Calculated properties

| Crystal | Space group | Method | Result |
|---|---|---|---|
| Mg4ZnO5 | I4/m | r2SCAN+D3(BJ) | static relative permittivity 11.2 |
| Mn6ZnGaSn4 | P6/mmm | MACE-MPA-0 (machine-learned potential) | elastic stiffness coefficient c$_{44}$ 49.37 GPa; Hill-averaged Poisson ratio 0.235; speed of sound (longitudinal, polycrystalline) 4.221 km/s; isotropic aggregate V$_{S}$ 2.483 km/s; θ$_{D}$ from elastic constants 311.0 K |